| Formula | Case | Method | Remark | Result |
|---|---|---|---|---|
| pristine Ru(0001) | ordered monolayer of the carboxylic acid C3H6O2 (R-COOH → RCOO* + ½ H2, R = ethyl) | optB88-vdW on rev-vdW-DF2 geometries | not checked against measurements; a small difference, which magnifies errors | energy change per molecule added on taking the packing density from 3.97 to 4.54 per nm² (negative if energy is released) -2.4 eV; energy change per molecule added on taking the packing density from 4.54 to 5.29 per nm² (negative if energy is released) -1.4 eV |
| bare W(110) surface | inhibitor layer of (dimethylamino)trimethylsilane (bound by SiMe3(NMe2) → SiC5H14N* + ½ H2), lateral cell area: 1.48 nm² | rev-vdW-DF2//r2SCAN+rVV10 | r2SCAN+rVV10 missed its lab check on layers' densities and losses; its electronic state is in doubt | reaction energy per added molecule from 2 to 2.7 per nm² 0.09 eV |
| amorphous Si3N4 with 4.3 NH2 and 4.3 NH per nm² | inhibitor layer of hexafluoroacetylacetone (enol) (bound by Hhfac + NH2* → C5HO2F6* + NH3), 1.16 nm² cell | HSE06-D3(BJ)//r2SCAN+rVV10 | r2SCAN+rVV10 missed its lab check on layers' densities and losses; one patch of a glass that a learned potential made; the slab has a lower form | reaction energy per added molecule from 0 to 0.9 per nm² -0.65 eV; reaction energy per added molecule from 0.9 to 1.7 per nm² -0.50 eV; reaction energy per added molecule from 1.7 to 2.6 per nm² 0.48 eV |
| amorphous HfO2 with 6.7 F per nm² | inhibitor layer of aniline (bound by aniline → aniline*), 1.19 nm² cell | r2SCAN+rVV10 | this method missed its lab check on layers' densities and losses; one patch of a glass that a learned potential made; the slab has a lower form | reaction energy per added molecule from 0 to 0.8 per nm² -1.55 eV; reaction energy per added molecule from 0.8 to 1.7 per nm² -1.60 eV; reaction energy per added molecule from 1.7 to 2.5 per nm² -1.52 eV; reaction energy per added molecule from 2.5 to 3.3 per nm² -1.05 eV; reaction energy per added molecule from 3.3 to 4.2 per nm² -0.42 eV |
| pristine Cu(111) | ordered monolayer of the thiol C11H22S (R-SH → RS* + ½ H2, R = undec-10-enyl) | r2SCAN+rVV10 on rev-vdW-DF2 geometries | not checked against measurements; without the metal adatoms that real thiolates bind; a small difference, which magnifies errors | energy change per molecule added on taking the packing density from 3.64 to 4.55 per nm² (negative if energy is released) -1.7 eV; energy change per molecule added on taking the packing density from 4.55 to 5.21 per nm² (negative if energy is released) -2.6 eV |
| bare Ag(111) | ordered monolayer of the thiol C4H10S (R-SH → RS* + ½ H2, R = butyl) | optB88-vdW on rev-vdW-DF2 geometries | not checked against measurements; without the metal adatoms that real thiolates bind; a small difference, which magnifies errors | energy change per molecule added on taking the packing density from 3.97 to 4.63 per nm² (negative if energy is released) -1.1 eV; energy change per molecule added on taking the packing density from 4.63 to 5.56 per nm² (negative if energy is released) -0.8 eV |
| α-Al2O3 (surface orientation (0001), no adsorbates) | ordered monolayer of the phosphonic acid C2H7O3P (R-PO(OH)2 → RPO3H* + H*, R = ethyl, H* on a surface anion) | BEEF-vdW on rev-vdW-DF2 geometries | not checked against measurements; a small difference, which magnifies errors; at one density or more, protons moved, so the layer isn't quite the equation's product; at one density or more, includes a rearrangement of the surface | energy change per molecule added on taking the packing density from 2.56 to 3.41 per nm² (negative if energy is released) -1.0 eV; energy change per molecule added on taking the packing density from 3.41 to 5.11 per nm² (negative if energy is released) -1.9 eV |
| a-SiO2 slab with 4.1 surface OH per nm² | inhibitor layer of tris(dimethylamino)(methyl)silane (bound by SiMe(NMe2)3 + H* → SiC5H15N2* + C2H7N), lateral cell area: 1.45 nm² | optB88-vdW//r2SCAN+rVV10 | r2SCAN+rVV10 missed its lab check on layers' densities and losses; one patch of a glass that a learned potential made; the slab has a lower form | reaction energy per added molecule from 0 to 0.7 per nm² -1.59 eV; reaction energy per added molecule from 0.7 to 1.4 per nm² -1.42 eV; reaction energy per added molecule from 1.4 to 2.1 per nm² -0.79 eV |
| amorphous MoO3 surface bearing 4.1 OH groups per square nanometer, a model of the native oxide on Mo metal | inhibitor layer of trimethoxy(propyl)silane (bound by Si(nPr)(OMe)3 → SiC5H13O2* + CH3O*), lateral cell area: 1.46 nm² | r2SCAN+rVV10 | this method missed its lab check on layers' densities and losses; not fully relaxed; one patch of a glass that a learned potential made; the reference surface relaxed to a lower form | reaction energy per added molecule from 0.7 to 1.4 per nm² -1.19 eV; reaction energy per added molecule from 1.4 to 2 per nm² -0.37 eV |
| clean monoclinic ZrO2(-111) | ordered monolayer of the carboxylic acid C13H26O2 (R-COOH → RCOO* + H*, R = dodecyl, H* on a surface anion) | BEEF-vdW on rev-vdW-DF2 geometries | not checked against measurements; a small difference, which magnifies errors | energy change per molecule added on taking the packing density from 2.25 to 4.51 per nm² (negative if energy is released) -1.7 eV |
| bare Pt(111) surface | inhibitor layer of butanethiol (bound by BuSH → C4H9S* + ½ H2), lateral cell area: 1.67 nm² | optB88-vdW//r2SCAN+rVV10 | r2SCAN+rVV10 missed its lab check on layers' densities and losses | reaction energy per added molecule from 0 to 0.6 per nm² -1.87 eV; reaction energy per added molecule from 0.6 to 1.2 per nm² -1.85 eV; reaction energy per added molecule from 1.2 to 1.8 per nm² -1.97 eV; reaction energy per added molecule from 1.8 to 2.4 per nm² -1.83 eV; reaction energy per added molecule from 2.4 to 3.6 per nm² -1.50 eV; reaction energy per added molecule from 3.6 to 4.2 per nm² -1.65 eV |
| bare wurtzite ZnO(10-10) | ordered monolayer of the thiol C12H26S (R-SH → RS* + H*, R = dodecyl, H* on a surface anion) | BEEF-vdW on rev-vdW-DF2 geometries | not checked against measurements; a small difference, which magnifies errors | energy change per molecule added on taking the packing density from 2.98 to 3.98 per nm² (negative if energy is released) -2.1 eV; energy change per molecule added on taking the packing density from 3.98 to 4.47 per nm² (negative if energy is released) -1.2 eV |